First-principles data

Task: estimate the HSE06 result for Na2 O10 Rb3 Y5 [C2/m, no. 12].
Answer: calculated smallest valence-to-conduction band separation at the same k-point 5.24 eV

Task: estimate the r2SCAN result for Ac1 Cu3 O12 Tc4 [Im-3, no. 204].
Answer: calculated band gap 0.00 eV

Task: estimate the HSE06 result for Au2 Cu1 S2 Tl1 [C2/m, no. 12].
Answer: calculated smallest valence-to-conduction band separation at the same k-point 1.70 eV, density 7.47 g cm⁻³ and energy relative to competing phases 18 meV per atom

Q: What does r2SCAN give for Li2Y2Co15 [P1]?
A: The density is 7.37 g cm⁻³, the energy relative to competing phases is 51 meV per atom, the cohesive energy per atom is 4.35 eV per atom and the N(EF) is 0.55 per eV per atom.

Task: estimate the r2SCAN result for Cr2 Li1 O4 [P21/c, no. 14].
Answer: maximum local magnetic moment 2.12 Bohr magnetons, μ0M 0.89 T, magnitude of the spin polarisation P at the Fermi energy 100 % and energy by which FM order is favored over the best competing order 22 meV per magnetic atom

Q: What does PBE give for Np1 Sb1 [Fm-3m, no. 225]?
A: The net magnetization is 1.99 μB per atom.

Task: estimate the r2SCAN result for Cs2 F6 Hg1 Pd1 [P4/mmm, no. 123].
Answer: atomic volume 18.0 Å3/atom

Q: What does PBE give for Gd2Mn2I [P63/mmc]?
A: The atomic volume is 24.2 Å3/atom.

Q: What does r2SCAN give for Cs2 Hg3 Li2 S5 [Cm, no. 8]?
A: The net magnetization is 0.00 μB per atom.

Q: What does r2SCAN+rVV10 give for C8 O7 P2 Sn2 [P-3, no. 147]?
A: The density is 2.90 g cm⁻³, the energy relative to competing phases is 58 meV per atom, the cohesive energy per atom is 6.19 eV per atom and the N(EF) is 0.00 per eV per atom.

Task: estimate the PBE result for B4 Cu1 Ni4 [Immm, no. 71].
Answer: ΔEf -0.18 eV per atom

Q: What does r2SCAN+rVV10 give for Br1 S1 Ti1 [Pmmn, no. 59]?
A: The density is 4.06 g cm⁻³, the energy relative to competing phases is 15 meV per atom and the N(EF) is 0.33 per eV per atom.

Q: What does r2SCAN+rVV10 give for KYSiSe4 [C2/m]?
A: The atomic volume is 31.0 Å3/atom.

Task: estimate the HSE06 result for F6 Ga1 Rb2 Tl1 [F-43m, no. 216].
Answer: atomic volume 18.8 Å3/atom

Q: What does r2SCAN give for Ga3 H3 P4 [R3m, no. 160]?
A: The atomic volume is 16.9 Å3/atom.

Q: What does r2SCAN+rVV10 give for Br6 Hf2 Te1 [P-1, no. 2] (spin polarization neglected)?
A: The density is 5.57 g cm⁻³ and the cohesive energy per atom is 4.19 eV per atom.